DFT results

Calculations on orthorhombic europous carbonate (#59) with r2SCAN yield a net magnetic moment of 1.4 μB/atom.